[r²SCAN] ZrSiO4 in I41/amd, W substituting for Si, 1 in 6: lattice constant a = 6.653 Å, lattice constant c = 6.142 Å, mean distance from the doped site to its 4 nearest neighbours = 1.865 Å, change in volume per atom = 3.368 %
[r²SCAN] In2Ga2S3Se, 2D sheet: lattice constant a = 3.772 Å, lattice constant b = 6.549 Å, height between the outermost atoms = 5.013 Å
[r²SCAN] tetragonal La2YSb2 (lanthanum yttrium antimonide) in P4/mbm, tetragonal: lattice constant a = 8.476 Å, lattice constant c = 4.440 Å
[r²SCAN] alpha-cristobalite germanium(IV) oxide in P41212, tetragonal, Li incorporated on the Ge sublattice, site fraction 1/8: lattice constant a = 5.233 Å, lattice constant c = 6.763 Å, mean distance from the doped site to its 4 nearest neighbours = 1.892 Å, change in volume per atom = 4.220 %